Calculated properties

AlN(10-10), with one NH2 on each top Al and one H on each top N, Si atom (bonded to 2 H and 2 Cl, and to 2 N of the surface) of intact adsorbed SiH2Cl2, coverage 1.08 per nm²; r2SCAN ΔSCF on r2SCAN+rVV10 geometries (remark: not checked against measurements; partly dissociated, with a bond stretched by over 18%); EB(Si 2p3/2) − EB(Si 2p3/2, Si bonded to 2 H and 2 Cl in SiH2Cl2 gas): -3.65 eV; initial-state term of the Si 2p3/2 BE shift against Si with bonds to 2 H and 2 Cl in SiH2Cl2 vapour: -2.07 eV; Si 2p3/2 final-state shift with respect to Si bonded to 2 H and 2 Cl in the free SiH2Cl2 molecule: -1.58 eV
3R-MoS2 (R3m), Er on Mo's site; r2SCAN+rVV10 with HSE06 band edges + a hydrogenic model with r2SCAN's band mass (remark: the carriers may be the host's own; this method missed its lab check; 4f levels left out); charge-state transition level (0/-1) referenced to the VBM: 0.08 eV; charge-state transition level (0/-1) under the CBM: 1.34 eV
α-cristobalite SiO2(101) surface with 4.9 single silanol groups per nm², band of the symmetric Ru-C stretch of CH bonded to two C and Ru (mixed with the skeletal bend at Ru bonded to seven C and O; one mode per cell) at the reacting site after the step O-H* + RuCpEt(CO)2 → O-Ru(C5H5)(CO)2* + C2H6, in-plane cell area of 1.6 nm²; GGA-PBEsol (remark: such values missed their lab check in r2SCAN+rVV10; the product may have lower forms; less sure, as it couples to atoms that were held); ν̃_harm: 313 1/cm
IrSi (Pnma), Pd migration by the vacancy mechanism, on Ir's site, paired with a vacancy of Ir, axes b < a < c; optB86b-vdW on r2SCAN geometries (remark: not checked against measurements; an upper bound; activation energies built on it missed their lab check); activation energy for migration in the [010] direction: 2.90 eV; in-plane (100) migration barrier, upper bound: 2.96 eV; upper bound on the 3D migration barrier: 3.00 eV; E_saddle,max (solute hops) − E_min (solute–vacancy pair): 2.90 eV
H diffusion along the Σ5 (001) twist GB in fcc Ir; RPBE (remark: the same calculation in r2SCAN missed its lab check); barrier to interstitial diffusion of H along [310]: 0.40 eV; barrier to interstitial diffusion of H along [-130]: 0.40 eV
alpha-quartz GeO2 (P3121), N on O's site next to N on O's site, charge -1, spin 1/2, about C1 symmetry, nucleus: N with 2 Ge at 1.81 Å, part of the defect and with the most spin; HSE (remark: this charge is never the stable one); integrated p spin density inside the atomic PAW sphere: 0.546 electrons
pristine GaAs (110) facet, surface As atom (bonded to 3 Ga, and to Ta of the adsorbate; 0.1 Å below the adsorbate-free surface's top heavy atom) beside intact adsorbed Ta(NMe2)5, areal coverage of 0.74 per square nanometer; PBEsol ΔSCF on r2SCAN+rVV10 geometries (remark: its lab check passed, but had no case like this; its calibration, in a metal, may not carry over); As 3d5/2 BE (vs. E_vac of the adsorbate-free surface, one-point calibration to experiment): 45.48 eV
wurtzite GaN (P63mc), interstitial Pt, charge +1, spin 1/2, about C1 symmetry, nucleus: Ga with 4 N at 1.90 to 1.95 Å, 3.63 Å from the atom with the most spin; r2SCAN on HSE06 geometries (remark: the isotropic part lacks core polarization; in a test radical the isotropic part was over 25% off the all-electron value); A_iso(⁶⁹Ga): -24.6 MHz; Ga-69 dipolar hyperfine constant A_dip (A∥ = A_iso + 2A_dip): 1.32 MHz
Ni at the Rh(111)/β-Si3N4(0001) coincidence interface, Γ = 1/1.56 atoms/nm², 25:3 interface supercell, twisted by 30°, Si3N4 lattice strained 2% and 2%; RPBE (remark: the same calculation in r2SCAN missed its lab check; an idealized interface, with no sites tried inside the Si3N4; the fracture surfaces are metastable; includes a transfer of charge that parted faces wouldn't have); effect of solute on work of separation, per solute atom, Rice-Wang (positive = cohesion-enhancing, negative = embrittling), Si3N4-side fracture surface carrying the solute: 0.81 eV
cubic SrTiO3 (Pm-3m) with F on 2.08% of the O sites (1.0×10²¹ cm⁻³), periodic array of neutral dopants, at the undoped r2SCAN lattice, no spin-orbit coupling; HSE06 on r2SCAN geometries (remark: not checked against measurements; forms that distort the whole host were lower); number of free electrons donated by each dopant atom: 1
bare W(110) surface, Cl atom (bonded to Si) of intact adsorbed SiCl4, areal coverage of 0.88 per square nanometer; r2SCAN ΔSCF on r2SCAN+rVV10 geometries (remark: not checked against measurements; at best metastable, as a reacted form is lower; a charge-transfer final state, so the main line may lie higher); Cl 2p3/2 binding energy shift relative to Cl bonded to Si in gas-phase SiCl4 (work function of the adsorbate-free surface added): -1.03 eV; Cl 2p3/2 BE shift due to final-state effects, referenced to Cl bound to Si in SiCl4 vapor (WF of the adsorbate-free surface added to the BE): -2.31 eV
triclinic Ge4 S1 Se3 (P-1, triclinic), hydrogen replacing sulfur, ordered alloy; DD-RSH-CAM (remark: this method missed its lab check); maximum stable charge state, q_max: 1 e; lowest thermodynamically stable charge state: -1 e
antipolar orthorhombic Pbca ZrO2 with cation fractions of 6.25% barium and 6.25% molybdenum, relaxed lattice parameters and positions (zero stress), one Zr28Ba2Mo2O64 SQS, no configurational averaging; r2SCAN+rVV10; ECN(Ba): 7.1; mean bond length of barium atoms: 2.512 angstrom; ECN(Zr): 6.6; mean bond length of zirconium atoms: 2.149 angstrom; ECN(Mo): 6.3; mean bond length of molybdenum atoms: 1.972 angstrom
WN (Pm-3m), Be on W's site, rich limits set by the pure elements or spontaneous vacancies, ignoring other compounds; r²SCAN (remark: not checked against measurements); heat of solution of bulk beryllium at the W-rich limit: 2.03 eV; heat of solution of bulk beryllium at the N-rich limit: 1.07 eV
cubic zirconium nitride (Fm-3m, cubic), under [100] uniaxial compressive stress; r²SCAN; lateral strain ε_lat normal to the plane containing the load axis and [010] at 12% longitudinal compressive strain: 2.7 %
amorphous In-Ga oxide (In:Ga = 2:1), O atom (bonded to 3 In and 1 Ga; 3.21 Å from the defect) at an O vacancy holding one H (charge +1; as H on metal; the missing O was bonded to 2 In and 2 Ga; nearest metals Ga at 2.0 Å, In at 2.0 Å, In at 2.2 Å, Ga at 2.5 Å and Ga at 3.7 Å); r²SCAN (remark: such values missed their lab check; a learned potential made the glass); ¹⁷O quadrupolar coupling constant C_Q: 2.04 MHz; electric-field-gradient (EFG) asymmetry η: 0.64